DFT results

orthorhombic Ni8InSn2 in Immm, (001) surface, 10.9 Å thick film / DFT (PBEsol) / work function: 4.70 eV
hexagonal Cr4AlGeC2 in P-6m2, (11-20) surface, 7.1 Å thick film / SevenNet-l3i5 (machine-learned potential) / surface energy: 2.29 J/m²
tetragonal Mg2Pt in I4/mcm, (101) surface, 14.7 Å thick film / hybrid DFT (HSE06) (remark: doubtful) / density of states within about 0.2 eV of the Fermi level: 0.296 states/eV per atom
orthorhombic ordered W1.5Mo1.5Al in Pmm2 / EAM (force field) / shear modulus (Hill average): 112.3 GPa / Young's modulus (Hill average): 294.7 GPa / Poisson's ratio (Hill average): 0.312 / longitudinal speed of sound in a polycrystal: 6.065 km/s / transverse speed of sound in a polycrystal: 3.170 km/s / elastic Debye temperature: 413.9 K